gaseous Fe(acac)3⁺, triplet, cation of: tris(acetylacetonato)iron by PBE0-D3(BJ)//ωB97X-D3(BJ) (remark: the quintet is spin-contaminated, so the true gap may differ much; a ground state's spin is unsure) → electronic energy of the quintet relative to the triplet 0.02 eV